Computed values

PBE run on Ca3PI3 (#221), neutral vacancy on the iodine sublattice, supercell of 28 atoms finished: mean outward shift of the defect site's first shell of neighbours = -0.124 Å, largest shift of a host atom = 0.124 Å
PBEsol run on GaP, neutral vacancy on the phosphorus sublattice, supercell of 32 atoms finished: mean outward shift of the defect site's first shell of neighbours = -0.193 Å, largest shift of a host atom = 0.193 Å
PBE run on ordered Sc0.5Al0.5N (#156), neutral vacancy on the nitrogen sublattice (site 7 of 8), supercell of 48 atoms finished: mean outward shift of the defect site's first shell of neighbours = -0.063 Å, largest shift of a host atom = 0.088 Å
PBEsol run on LaCoAl4 (Pmma), neutral Al-on-Co antisite, 24-atom cell finished: mean outward shift of the defect site's first shell of neighbours = 0.112 Å, largest shift of a host atom = 0.202 Å